Calculated properties

Task: estimate the EV93 result for substitutional arsenic on the nitrogen site (As_N) in tetragonal NiCa2N2 in #139 (1 out of 12).
Answer: total magnetization of the cell 0.001 Bohr magnetons and largest single-site spin moment (m_max) 1.035 Bohr magnetons